{"compound": "orthorhombic TiSi2 (titanium disilicide)", "space_group": "Cmcm", "system": "vacancy-mediated Re diffusion, on Ti's site, paired with a vacancy of Ti, axes a < c < b, rich limits set by the pure elements or spontaneous vacancies, ignoring other compounds", "method": "r²SCAN", "remark": "this method missed its lab check; an upper bound; diffusion in real samples may be far faster", "activation energy of diffusion with equilibrium vacancies (Ti-rich) [eV]": 7.26, "activation energy of diffusion with equilibrium vacancies (Si-rich) [eV]": 5.85}
{"compound": "Mo", "space_group": "Im-3m", "system": "Bi migration by the vacancy mechanism, on Mo's site, paired with a vacancy of Mo", "method": "PBEsol on r2SCAN geometries", "remark": "the same calculation in r2SCAN missed its lab check on differences between solutes", "activation energy of diffusion with equilibrium vacancies [eV]": 3.88, "activation energy of diffusion at a fixed vacancy concentration [eV]": 0.90}
{"compound": "cubic RuSi (ruthenium monosilicide)", "space_group": "Pm-3m", "system": "vacancy-mediated Be diffusion, on Ru's site, paired with a vacancy of Ru, rich limits set by the pure elements or spontaneous vacancies, ignoring other compounds", "method": "optB86b-vdW on r2SCAN geometries", "remark": "the same calculation in r2SCAN missed its lab check; an upper bound; diffusion in real samples may be far faster", "activation energy of diffusion with equilibrium vacancies (Ru-rich) [eV]": 4.25, "activation energy of diffusion with equilibrium vacancies (Si-rich) [eV]": 3.65}
{"compound": "trigonal V2N (divanadium nitride)", "space_group": "P-31m", "system": "vacancy-mediated Os diffusion, on V's site, paired with a vacancy of V, rich limits set by the pure elements or spontaneous vacancies, ignoring other compounds", "method": "optB86b-vdW on r2SCAN geometries", "remark": "the same calculation in r2SCAN missed its lab check; diffusion in real samples may be far faster", "activation energy of diffusion with equilibrium vacancies (V-rich) [eV]": 5.28, "activation energy of diffusion with equilibrium vacancies (N-rich) [eV]": 3.64}